crystal; symmetry; method; computed band gap [eV]
HfPtSe4; #10; HSE06; 0.56